Simulation summary

We ran r2SCAN on TlRhPaS3 [Cmcm] and found that its field gradient Vzz (Tl) is -4.33 ×10²¹ V/m², its field gradient's asymmetry (Tl) is 0.45, its field gradient Vzz (Rh) is -12.6 ×10²¹ V/m² and its field gradient's asymmetry (Rh) is 0.78.
When Au3Bi5Sb [P31m, no. 157] is calculated with r2SCAN+rVV10, the field gradient Vzz (Sb) is 2.43 ×10²¹ V/m², the field gradient's asymmetry (Sb) is 0.00, the quadrupole coupling size (Sb) is 31.8 MHz and the highest NQR line (Sb) is 9.55 MHz.
We ran r2SCAN+rVV10 on KTlHg2Cl6 [C2/c] and found that its field gradient Vzz (K) is -0.31 ×10²¹ V/m², its field gradient's asymmetry (K) is 0.91, its quadrupole coupling size (K) is 0.457 MHz, its highest NQR line (K) is 0.258 MHz, its field gradient Vzz (Tl) is -4.74 ×10²¹ V/m² and its field gradient's asymmetry (Tl) is 0.56.
We ran r2SCAN on Al12CuY4 [Im-3m, no. 229] and found that its field gradient Vzz (Y) is 4.53 ×10²¹ V/m², its field gradient's asymmetry (Y) is 0.00 and its field gradient Vzz (Cu) is 0.00 ×10²¹ V/m².
We ran r2SCAN on AgLa3O6 [P2/m, no. 10] and found that its field gradient Vzz (Ag) is 1.53 ×10²¹ V/m² and its field gradient's asymmetry (Ag) is 0.18.
When GaNi2RhSc4 [R-3m, no. 166] is calculated with r2SCAN, the field gradient Vzz (Ga) is -0.80 ×10²¹ V/m², the field gradient's asymmetry (Ga) is 0.00, the quadrupole coupling size (Ga) is 3.29 MHz and the highest NQR line (Ga) is 1.64 MHz.
When LaN3Os [P2_1/c, no. 14] is calculated with r2SCAN, the field gradient Vzz (La) is 13.9 ×10²¹ V/m², the field gradient's asymmetry (La) is 0.13, the quadrupole coupling size (La) is 69.3 MHz and the highest NQR line (La) is 14.8 MHz.
When C18H15IO2S [P21] is calculated with r2SCAN+rVV10, the field gradient Vzz (S) is 17.3 ×10²¹ V/m², the field gradient's asymmetry (S) is 0.76, the quadrupole coupling size (S) is 29.0 MHz, the highest NQR line (S) is 15.8 MHz, the field gradient Vzz (I) is 107 ×10²¹ V/m² and the field gradient's asymmetry (I) is 0.09.